First-principles data

Task: estimate the GFN1-xTB (tight binding) result for ordered CoNiGe₀.₅Si₁.₅ [Pm, monoclinic] ((001) biaxial strain, ε = +1.6%).
Answer: V/N 13 Å3/atom